At the the RPA on formation and cohesion (on r²SCAN's orbitals) level, Hf2ZrN4 (space group I-42d) (remark: from hcp Zr) shows a RPA energy of formation ΔE_f of -1.66 eV atom⁻¹. According to the RPA on formation and cohesion (on r²SCAN's orbitals), cubic scandium carbide Sc4C3 (space group I-43d, No. 220) has a RPA energy of formation ΔE_f of -0.64 eV atom⁻¹ and an atomisation energy per atom within the random phase approximation (RPA) of 5.94 eV atom⁻¹.